{"formula": "GeSi3", "sg": "#156", "case": "(10-10) plane strained biaxially by +2%", "xc": "r²SCAN", "lowest optical phonon at the zone centre (negative if imaginary) [cm⁻¹]": 98.07}